Simulation summary

[DFT (PBE)] Ga2Al3As5, (100) film, about 8 Å thick ({110} on the underlying cubic axes), with Sb for the outermost As: average nearest-neighbour interatomic distance = 2.498 Å, z_max − z_min of the atomic positions = 7.198 Å, nearest-neighbour distance from a substitution site to the rest of the slab = 2.603 Å
[r2SCAN meta-GGA] titanium molybdenum sulfide TiMo2S4 (space group C2/m), (010) face, 6.3-Å-thick slab: average nearest-neighbour interatomic distance = 2.341 Å, slab thickness between the outermost nuclei = 5.492 Å, closest atom–atom distance = 2.283 Å
[PBE+D3(BJ)] 1T-SnSe2 (space group P-3m1), sheet, 5 layers: average nearest-neighbour interatomic distance = 2.731 Å, z_max − z_min of the atomic positions = 27.29 Å, mean interlayer distance = 6.023 Å
[DFT (PBE)] TaW3 (space group R-3m), (0001) surface, 4.6 Å film: average nearest-neighbour interatomic distance = 2.526 Å, slab thickness between the outermost nuclei = 3.348 Å, closest atom–atom distance = 2.431 Å
[r2SCAN+D3(BJ)] AsPTe3 (space group C2/m), nanosheet, 3 layers thick: average nearest-neighbour interatomic distance = 2.645 Å, z_max − z_min of the atomic positions = 20.66 Å, mean interlayer distance = 7.255 Å
[DFT (PBEsol)] aluminum indium arsenide AlIn5As6 (space group Cm), (010) face, 6.4-Å-thick slab: average nearest-neighbour interatomic distance = 2.569 Å, slab thickness between the outermost nuclei = 4.860 Å, closest atom–atom distance = 2.493 Å
[PBE+D3(BJ)] Pt3Se4Te2 (space group P3m1), nanosheet, 2 layers thick: average nearest-neighbour interatomic distance = 2.581 Å, z_max − z_min of the atomic positions = 27.21 Å, mean interlayer distance = 14.67 Å
[DFT (PBE)] Fe2Co3 (space group I4/mmm), (001) surface, 21.2 Å film: average nearest-neighbour interatomic distance = 2.420 Å, slab thickness between the outermost nuclei = 19.65 Å, closest atom–atom distance = 2.370 Å
[DFT (PBEsol)] Ni3Sn2Bi2 intermetallic (space group C2/m), (001) face, 10.4-Å-thick slab: average nearest-neighbour interatomic distance = 2.575 Å, slab thickness between the outermost nuclei = 8.739 Å, closest atom–atom distance = 2.449 Å
[DFT (PBEsol)] magnesium zinc oxide MgZn5O6 (space group C2), (100) face, 4.8-Å-thick slab: average nearest-neighbour interatomic distance = 1.885 Å, slab thickness between the outermost nuclei = 3.273 Å, closest atom–atom distance = 1.851 Å
[PBE+D3(BJ)] W2MoS3Se3 (space group Cm), nanosheet, 1 ML: average nearest-neighbour interatomic distance = 2.446 Å, z_max − z_min of the atomic positions = 3.440 Å, a-axis lattice constant = 3.222 Å, b lattice parameter = 16.70 Å
[DFT (PBE)] titanium cobalt nickel silicide Ti2CoNiSi2 (space group Pmn2_1), (100) face, 3.7-Å-thick slab: average nearest-neighbour interatomic distance = 2.333 Å, slab thickness between the outermost nuclei = 2.350 Å, closest atom–atom distance = 2.258 Å